Simulation summary

We ran RPBE//rev-vdW-DF2 on adsorbed BH2Cl on Co(0001) (remark: the same calculation in rev-vdW-DF2 missed its lab check on binding energies) and found that its harmonic ΔG_ads at 200 °C, 10 Pa is 0.13 eV, its harmonic ΔG_ads at 300 °C, 10 Pa is 0.39 eV and its harmonic ΔG_ads at 400 °C, 10 Pa is 0.64 eV.
When adsorbed C2H4 on Mo(111) is calculated with optB88-vdW//rev-vdW-DF2 (remark: the same calculation in rev-vdW-DF2 missed its lab check on binding energies), the harmonic ΔG_ads at 200 °C, 10 Pa is -0.31 eV, the harmonic ΔG_ads at 300 °C, 10 Pa is -0.06 eV and the harmonic ΔG_ads at 400 °C, 10 Pa is 0.18 eV.
We ran optB88-vdW//rev-vdW-DF2 on AlH2(acac) adsorbed on Al/Ni-terminated NiAl(110) (acac: acetylacetonate) (remark: the same calculation in rev-vdW-DF2 missed its lab check on binding energies) and found that its harmonic ΔG_ads at 200 °C, 10 Pa is -0.46 eV, its harmonic ΔG_ads at 300 °C, 10 Pa is -0.18 eV and its harmonic ΔG_ads at 400 °C, 10 Pa is 0.09 eV.
We ran rev-vdW-DF2 on adsorbed AlH2Cl on W(110) (remark: this method missed its lab check on binding energies; some starts fell apart, so it may be short-lived) and found that its harmonic ΔG_ads at 200 °C, 10 Pa is -2.12 eV, its harmonic ΔG_ads at 300 °C, 10 Pa is -1.87 eV and its harmonic ΔG_ads at 400 °C, 10 Pa is -1.62 eV.
We ran r2SCAN+rVV10//rev-vdW-DF2 on Al(C2H5)F2 adsorbed on the (100) facet of RuAl with Al as the terminating layer (remark: the same calculation in rev-vdW-DF2 missed its lab check on binding energies) and found that its harmonic ΔG_ads at 200 °C, 10 Pa is -1.39 eV, its harmonic ΔG_ads at 300 °C, 10 Pa is -1.10 eV and its harmonic ΔG_ads at 400 °C, 10 Pa is -0.82 eV.
When I adatom on Si-terminated TaSi2(10-12) is calculated with r2SCAN+rVV10//rev-vdW-DF2 (remark: the same calculation in rev-vdW-DF2 missed its lab check on binding energies; the surface itself rearranges), the harmonic ΔG_ads at 200 °C, 10 Pa is -1.79 eV, the harmonic ΔG_ads at 300 °C, 10 Pa is -1.58 eV and the harmonic ΔG_ads at 400 °C, 10 Pa is -1.37 eV.
We ran r2SCAN+rVV10//rev-vdW-DF2 on Ru(EtCp)2 adsorbed on Ru(10-15) (remark: the same calculation in rev-vdW-DF2 missed its lab check on binding energies) and found that its harmonic ΔG_ads at 200 °C, 10 Pa is -2.50 eV, its harmonic ΔG_ads at 300 °C, 10 Pa is -2.22 eV and its harmonic ΔG_ads at 400 °C, 10 Pa is -1.95 eV.
When CH3 on the silicon-terminated PtSi(011) surface, Miller index referred to axes b < a < c is calculated with r2SCAN+rVV10//rev-vdW-DF2 (remark: the same calculation in rev-vdW-DF2 missed its lab check on binding energies), the harmonic ΔG_ads at 200 °C, 10 Pa is -1.83 eV, the harmonic ΔG_ads at 300 °C, 10 Pa is -1.60 eV and the harmonic ΔG_ads at 400 °C, 10 Pa is -1.36 eV.
When CFCOH adsorbed on Cu(111) is calculated with rev-vdW-DF2 (remark: this method missed its lab check on binding energies), the harmonic ΔG_ads at 200 °C, 10 Pa is -1.30 eV, the harmonic ΔG_ads at 300 °C, 10 Pa is -1.02 eV and the harmonic ΔG_ads at 400 °C, 10 Pa is -0.74 eV.
When adsorbed SiCl2 on Rh(111) is calculated with optB88-vdW//rev-vdW-DF2 (remark: the same calculation in rev-vdW-DF2 missed its lab check on binding energies), the harmonic ΔG_ads at 200 °C, 10 Pa is -2.04 eV, the harmonic ΔG_ads at 300 °C, 10 Pa is -1.78 eV and the harmonic ΔG_ads at 400 °C, 10 Pa is -1.53 eV.
When SiF3N(CH3)2 adsorbed on Mo/Si-terminated tetragonal MoSi2(110) is calculated with r2SCAN+rVV10//rev-vdW-DF2 (remark: the same calculation in rev-vdW-DF2 missed its lab check on binding energies), the harmonic ΔG_ads at 200 °C, 10 Pa is 0.57 eV, the harmonic ΔG_ads at 300 °C, 10 Pa is 0.86 eV and the harmonic ΔG_ads at 400 °C, 10 Pa is 1.14 eV.
When AlFI2 adsorbed on Al-terminated Al3Ti(110) is calculated with optB88-vdW//rev-vdW-DF2 (remark: the same calculation in rev-vdW-DF2 missed its lab check on binding energies), the harmonic ΔG_ads at 200 °C, 10 Pa is -1.00 eV, the harmonic ΔG_ads at 300 °C, 10 Pa is -0.73 eV and the harmonic ΔG_ads at 400 °C, 10 Pa is -0.46 eV.